DFT results

When the reaction CHCHCHCHCCH* + O* → CHCCHCHCCH* + OH* on the W(110) surface is calculated with harmonic transition-state theory on optB88-vdW//rev-vdW-DF2 (remark: the same calculation in rev-vdW-DF2 missed its lab check on barriers), the base-10 logarithm of the per-site forward rate constant in s⁻¹ at 200 °C and unit coverages is -3.8, the base-10 logarithm of the per-site forward rate constant in s⁻¹ at 300 °C and unit coverages is -0.7, the base-10 logarithm of the per-site forward rate constant in s⁻¹ at 400 °C and unit coverages is 1.4 and the base-10 logarithm of the per-site reverse rate constant in s⁻¹ at 300 °C and unit coverages is 0.3.

We ran harmonic transition-state theory on optB88-vdW//rev-vdW-DF2 on the reaction Ni(cyclo[CCHCHCHCH])(CH2CHCH2)* → Ni(CH2CHCH2)* + cyclo[CCHCHCHCH]* on Ni-terminated δ-Ni2Si(100) (axes b < a < c) (remark: the same calculation in rev-vdW-DF2 missed its lab check on barriers; an adsorbate's ring lies on the surface, and has nearly left its metal) and found that its base-10 logarithm of the forward reaction rate constant in s⁻¹ at 200 °C is 7.3, its base-10 logarithm of the forward reaction rate constant in s⁻¹ at 300 °C is 8.3 and its base-10 logarithm of the forward reaction rate constant in s⁻¹ at 400 °C is 9.0.

When the reaction SiH2SiH2* → 2 SiH2* on Si-terminated Mo3Si(110) precovered with 4.4 Cl per nm² (1.35 nm² cell) is calculated with harmonic transition-state theory on optB88-vdW//rev-vdW-DF2 (remark: the same calculation in rev-vdW-DF2 missed its lab check on clean surfaces' barriers; the barrier may be too high, as the path starts above the reactants' lowest state; no saddle was found on the path), the base-10 logarithm of the forward reaction rate constant in s⁻¹ at 200 °C is 7.1, the base-10 logarithm of the forward reaction rate constant in s⁻¹ at 300 °C is 8.2, the base-10 logarithm of the forward reaction rate constant in s⁻¹ at 400 °C is 9.0 and the base-10 logarithm of the per-site reverse rate constant in s⁻¹ at 300 °C and unit coverages is 5.2.

We ran harmonic transition-state theory on r2SCAN+rVV10//rev-vdW-DF2 on the reaction Rh(acac)(cod)* + O* → Rh(cyclo[CCH2CH2CHCHCH2CH2CH])(acac)* + OH* on Rh(211) (acac: acetylacetonate, cod: 1,5-cyclooctadiene) (remark: the same calculation in rev-vdW-DF2 missed its lab check on barriers; the slab's lower magnetic state isn't used) and found that its base-10 logarithm of the per-site forward rate constant in s⁻¹ at 200 °C and unit coverages is 0.3, its base-10 logarithm of the per-site forward rate constant in s⁻¹ at 300 °C and unit coverages is 2.7 and its base-10 logarithm of the per-site forward rate constant in s⁻¹ at 400 °C and unit coverages is 4.4.

When the reaction Ni(iPr-amd)* + H* → Ni* + HiPr-amd* on Ni/Si-terminated NiSi(010) (axes b < a < c) (HiPr-amd: N,N'-diisopropylacetamidine, iPr-amd: N,N'-diisopropylacetamidinate) is calculated with harmonic transition-state theory on RPBE//rev-vdW-DF2 (remark: may include a sideways shift of the top layer, which this method favours), the base-10 logarithm of the per-site forward rate constant in s⁻¹ at 200 °C and unit coverages is -0.1, the base-10 logarithm of the per-site forward rate constant in s⁻¹ at 300 °C and unit coverages is 2.2 and the base-10 logarithm of the per-site forward rate constant in s⁻¹ at 400 °C and unit coverages is 3.9.

We ran harmonic transition-state theory on optB88-vdW//rev-vdW-DF2 on the surface reaction MoO2I2_ads → MoOI2_ads + O_ads on Mo(110) with 3.6 × 10¹⁴ cm⁻² of preadsorbed C2H5 (1.12 nm² cell) (remark: the same calculation in rev-vdW-DF2 missed its lab check on clean surfaces' barriers; the layer rearranges into a higher form than its reference, and a lower one may exist; may be too fast, as any rise to the separated fragments isn't counted) and found that its base-10 logarithm of the forward reaction rate constant in s⁻¹ at 200 °C is 5.6, its base-10 logarithm of the forward reaction rate constant in s⁻¹ at 300 °C is 6.8, its base-10 logarithm of the forward reaction rate constant in s⁻¹ at 400 °C is 7.7 and its decadic logarithm of the reactive sticking coefficient at 300 °C in the absence of blocking by the layer is 0.0.

When the surface reaction Si2Cl6(ads) → SiCl2SiCl3(ads) + Cl(ads) on Co/Si-terminated CoSi(100) with 13.7 Si adatoms per nm² (1.17 nm² cell) is calculated with harmonic transition-state theory on optB88-vdW//rev-vdW-DF2 (remark: the same calculation in rev-vdW-DF2 missed its lab check on clean surfaces' barriers; may be too fast, as any rise to the separated fragments isn't counted), the base-10 logarithm of the forward reaction rate constant in s⁻¹ at 200 °C is 7.7, the base-10 logarithm of the forward reaction rate constant in s⁻¹ at 300 °C is 8.5, the base-10 logarithm of the forward reaction rate constant in s⁻¹ at 400 °C is 9.0 and the base-10 logarithm of the reactive sticking coefficient at 300 °C is -2.0.

When the reaction Si3H8* + F* → SiH3SiH2SiH2* + HF* on Si-terminated tetragonal MoSi2(112) precovered with 14.5 F per nm² (1.24 nm² cell) is calculated with harmonic transition-state theory on rev-vdW-DF2 (remark: this method missed its lab check on clean surfaces' barriers; the surface itself rearranges; the layer rearranges into a lower form than its reference; the layer has a lower arrangement that the search missed; the barrier may be far too high, as the path may not begin at the reactant's lowest pose; the layer rearranges into a higher form than its reference, and a lower one may exist; may include a further rebuilding of the surface), the base-10 logarithm of the per-site forward rate constant in s⁻¹ at 200 °C and unit coverages is -22.2, the base-10 logarithm of the per-site forward rate constant in s⁻¹ at 300 °C and unit coverages is -16.2 and the base-10 logarithm of the per-site forward rate constant in s⁻¹ at 400 °C and unit coverages is -12.0.

We ran harmonic transition-state theory on optB88-vdW//rev-vdW-DF2 on the reaction Ir(cod)(Cp)* → Ir(cyclo[CCHCHCHCH])(cod)* + H* on Ir(211) precovered with 5.5 H per nm² (1.82 nm² cell, cod: 1,5-cyclooctadiene) (remark: the same calculation in rev-vdW-DF2 missed its lab check on clean surfaces' barriers; an adsorbate's ring lies on the surface, and has nearly left its metal; the barrier may be far too high, as the path may not begin at the reactant's lowest pose; may be too fast, as any rise to the separated fragments isn't counted) and found that its base-10 logarithm of the forward reaction rate constant in s⁻¹ at 200 °C is 7.9, its base-10 logarithm of the forward reaction rate constant in s⁻¹ at 300 °C is 8.7 and its base-10 logarithm of the forward reaction rate constant in s⁻¹ at 400 °C is 9.3.

When the elementary step Al(CH3)F2* + * → Al(CH3)F* + F* on NiAl(100) with Al termination is calculated with harmonic transition-state theory on rev-vdW-DF2 (remark: this method missed its lab check on barriers), the base-10 logarithm of the forward reaction rate constant in s⁻¹ at 200 °C is 8.7, the base-10 logarithm of the forward reaction rate constant in s⁻¹ at 300 °C is 9.4, the base-10 logarithm of the forward reaction rate constant in s⁻¹ at 400 °C is 10.0, the base-10 logarithm of the per-site reverse rate constant in s⁻¹ at 300 °C and unit coverages is 9.7 and the base-10 logarithm of the reactive sticking coefficient at 300 °C is 0.0.

When the reaction H2* → 2 H* on Al-terminated γ-TiAl(110) precovered with 8.8 H per nm² (1.37 nm² cell) is calculated with harmonic transition-state theory on r2SCAN+rVV10//rev-vdW-DF2 (remark: the same calculation in rev-vdW-DF2 missed its lab check on clean surfaces' barriers; the slab's lower magnetic state isn't used), the base-10 logarithm of the forward reaction rate constant in s⁻¹ at 200 °C is 2.9, the base-10 logarithm of the forward reaction rate constant in s⁻¹ at 300 °C is 4.1, the base-10 logarithm of the forward reaction rate constant in s⁻¹ at 400 °C is 4.9, the base-10 logarithm of the per-site reverse rate constant in s⁻¹ at 300 °C and unit coverages is 3.9 and the decadic logarithm of the reactive sticking coefficient at 300 °C in the absence of blocking by the layer is -8.5.

When the reaction Hf(NH2)F4* → Hf(NH2)F3* + F* on Hf/N-terminated HfN(100) is calculated with harmonic transition-state theory on r2SCAN+rVV10//rev-vdW-DF2 (remark: the same calculation in rev-vdW-DF2 missed its lab check on barriers), the base-10 logarithm of the forward reaction rate constant in s⁻¹ at 200 °C is -2.6, the base-10 logarithm of the forward reaction rate constant in s⁻¹ at 300 °C is 0.1, the base-10 logarithm of the forward reaction rate constant in s⁻¹ at 400 °C is 2.0 and the base-10 logarithm of the per-site reverse rate constant in s⁻¹ at 300 °C and unit coverages is 4.8.

We ran harmonic transition-state theory on RPBE//rev-vdW-DF2 on the reaction cyclo[C(CH2CH3)CH2CH2CHCH]* → EtCpH* + H* on Al/Ru-terminated RuAl(110) (EtCpH: 1-ethylcyclopentadiene) and found that its base-10 logarithm of the forward reaction rate constant in s⁻¹ at 200 °C is 10.1, its base-10 logarithm of the forward reaction rate constant in s⁻¹ at 300 °C is 10.6, its base-10 logarithm of the forward reaction rate constant in s⁻¹ at 400 °C is 11.0 and its base-10 logarithm of the per-site reverse rate constant in s⁻¹ at 300 °C and unit coverages is 7.4.

When the reaction Al(CH3)3* → Al(CH3)2* + CH3* on Al/Sc-terminated Al3Sc(111) precovered with 2.5 acac per nm² (2.03 nm² cell, acac: acetylacetonate) is calculated with harmonic transition-state theory on rev-vdW-DF2 (remark: this method missed its lab check on clean surfaces' barriers; the layer rearranges into a higher form than its reference, and a lower one may exist), the base-10 logarithm of the forward reaction rate constant in s⁻¹ at 200 °C is 6.3, the base-10 logarithm of the forward reaction rate constant in s⁻¹ at 300 °C is 7.4, the base-10 logarithm of the forward reaction rate constant in s⁻¹ at 400 °C is 8.2, the base-10 logarithm of the per-site reverse rate constant in s⁻¹ at 300 °C and unit coverages is 3.9 and the decadic logarithm of the reactive sticking coefficient at 300 °C in the absence of blocking by the layer is -3.7.

We ran harmonic transition-state theory on r2SCAN+rVV10//rev-vdW-DF2 on the reaction cyclo[C(CH3)(SiH)CHCHCHCH]* → cyclo[C(CH3)(Si)CHCHCHCH]* + H* on Sc/Si-terminated ScSi(010) (axes c < a < b) (remark: the same calculation in rev-vdW-DF2 missed its lab check on barriers) and found that its base-10 logarithm of the forward reaction rate constant in s⁻¹ at 200 °C is 9.0, its base-10 logarithm of the forward reaction rate constant in s⁻¹ at 300 °C is 9.8, its base-10 logarithm of the forward reaction rate constant in s⁻¹ at 400 °C is 10.4 and its base-10 logarithm of the per-site reverse rate constant in s⁻¹ at 300 °C and unit coverages is 7.8.

We ran harmonic transition-state theory on optB88-vdW//rev-vdW-DF2 on SiH3Cl(ads) → SiH2Cl(ads) + H(ads) on Si-terminated TaSi2(10-12), N(CH3)2-precovered at 3.9 nm⁻² (1.53 nm² cell) (remark: the same calculation in rev-vdW-DF2 missed its lab check on clean surfaces' barriers; a pose with a barely broken bond is lower; an adsorbed state may be short-lived; the saddle has no imaginary mode on a rigid slab; the layer rearranges into a higher form than its reference, and a lower one may exist) and found that its base-10 logarithm of the forward reaction rate constant in s⁻¹ at 200 °C is 8.3, its base-10 logarithm of the forward reaction rate constant in s⁻¹ at 300 °C is 8.7 and its base-10 logarithm of the forward reaction rate constant in s⁻¹ at 400 °C is 9.1.